Simulation summary

| crystal | system | functional | remark | result |
|---|---|---|---|---|
| reaction of adsorbed NH$_3$ with adsorbed Cl to give adsorbed NH$_2$ and adsorbed HCl on Mo(110) pre-covered with 5.3 Cl atoms per nm² | supercell area of 1.12 nm² | harmonic transition-state theory on rev-vdW-DF2 | this method missed its lab check on clean surfaces' barriers; the layer rearranges into a higher form than its reference, and a lower one may exist; a lower minimum lies just before the saddle | common logarithm of the rate constant of the forward reaction in s⁻¹ per site, at 200 °C and unit coverages -2.5; common logarithm of the rate constant of the forward reaction in s⁻¹ per site, at 300 °C and unit coverages 0.1; common logarithm of the rate constant of the forward reaction in s⁻¹ per site, at 400 °C and unit coverages 2.0 |
| decomposition step of surface-bound cyclic C(CHCH)CHCHCHCH to cyclic C(CHC)CHCHCHCH plus adsorbed H on Ru(10$\bar{1}$1) | - | harmonic transition-state theory on RPBE//rev-vdW-DF2 | - | log10(k$_f$/s⁻¹) at 200 °C 9.5; log10(k$_f$/s⁻¹) at 300 °C 10.2; log10(k$_f$/s⁻¹) at 400 °C 10.7; log10 of the reverse rate coefficient in s⁻¹ per surface site at 300 °C, for unit coverages of the reacting species 6.0 |
| the reaction Me-amd* + HCOOH* → HMe-amd* + HCOO* on Rh(111) | HMe-amd: N,N'-dimethylacetamidine, Me-amd: N,N'-dimethylacetamidinate | harmonic transition-state theory on r²SCAN+rVV10//rev-vdW-DF2 | the same calculation in rev-vdW-DF2 missed its lab check on barriers; the slab's lower magnetic state isn't used | common logarithm of the rate constant of the forward reaction in s⁻¹ per site, at 200 °C and unit coverages 10.0; common logarithm of the rate constant of the forward reaction in s⁻¹ per site, at 300 °C and unit coverages 10.3; common logarithm of the rate constant of the forward reaction in s⁻¹ per site, at 400 °C and unit coverages 10.5; log10 of the reverse rate coefficient in s⁻¹ per surface site at 300 °C, for unit coverages of the reacting species 6.8 |